Simulation summary

Task: estimate the GGA-PBEsol result for V3Cr2Al (space group P4/mmm, no. 123).
Answer: bulk modulus B0 197 GPa

Task: estimate the GGA-PBEsol result for Mn2CrB6 (space group P6/mmm, no. 191).
Answer: density of electronic states g(E) within roughly 0.2 eV on either side of the Fermi level 0.454 states/eV per atom, spin polarization P close to the Fermi level 25.83 %, maximum local spin moment 1.751 μB, spin-orbit-induced magnetic anisotropy energy (positive for an easy axis) -0.065 meV per atom, K_MCA (> 0 for an easy axis) -1.413 MJ/m³ and μ_orb of the most magnetic element 0.001 μB

Task: estimate the rev-vdW-DF2 result for NbSSe (space group P3m1, no. 156).
Answer: formation energy -1.04 eV/atom

Task: estimate the AM05 result for L12 Ni3Si (under biaxial strain of +2% in the (110) plane).
Answer: volume 10.6 Å^3/atom

Task: estimate the GGA-PBEsol result for layered LiNbO2 (remark: doubtful).
Answer: average electron effective mass 1.69 m₀

Q: What does HSE give for ordered Cd0.5Zn0.5S0.25Te0.75 (space group R3m, no. 160)?
A: The formation energy is -0.58 eV/atom.

Q: What does GGA-PBEsol give for MgZr2Pt9 (space group P4/mmm)?
A: The theoretical density is 17.40 g/cc, the mean nearest-neighbor separation is 2.787 Å, the cell parameter a is 3.976 Å, the c-axis lattice parameter is 11.85 Å and the mean distance d_avg of the 12 nearest atoms from the Zr site is 2.812 Å.

Task: estimate the SevenNet-0 (machine-learned potential) result for Ni3Sb2 (space group Ibam, no. 72) (under biaxial strain of +1% in the (001) plane).
Answer: energy difference ΔE with respect to the unstrained lattice 1.335 meV per atom and mean biaxial stress (tension positive) 1.279 GPa